isolated Rh adatom at an In-alloyed A-type step edge on Rh(111) (In in alternate edge sites) by PBEsol (remark: the added element's arrangement is assumed) -> shortest distance to an Rh atom at the bottom of the step 2.51 Å, qB at the foot of the step -0.10 e, magnitude of the Hirshfeld spin moment at the step's foot 0.00 μ_B